monoclinic zirconium dioxide (space group P21/c, No. 14), C substituting for Zr, uncharged defect, carbon relaxed away from the ideal site, effectively an interstitial with an adjacent vacancy by PBEsol -> carbon–oxygen separation (2 closest O atoms neighbouring C or its initial position) 1.28 Å, k_stretch(C–O) for the 2 nearest O neighbouring C or its starting site 36.6 eV/Å², C–O distance for the 3rd nearest O atom among the neighbors of C and of its initial site 1.31 Å, C–O stretching force constant for the 3rd nearest O among the neighbors of C and of its initial site 29.0 eV/Å², d(C–O) for the 4th closest O atom among the neighbours of C and of its initial site 2.55 Å, C–O stretching force constant for the 4th nearest O among the neighbors of C and of its initial site -0.3 eV/Å²
rock-salt magnesia, C substituting for Mg, q = -2, 2 unpaired spins, C relaxed into an interstitial-vacancy-like geometry by r²SCAN -> distance r(C–O) to the 4th–5th closest O (counting the neighbours of C and those of its starting position) 2.91 Å, longitudinal spring constant between carbon and its 4th through 5th nearest oxygen atoms among the neighbors of its relaxed and initial positions 1.4 eV/Å², d(C–O) for the 6th closest O atom among the neighbours of C and of its initial site 3.71 Å, C–O stretching force constant for the 6th nearest O among the neighbors of C and of its initial site 0.0 eV/Å²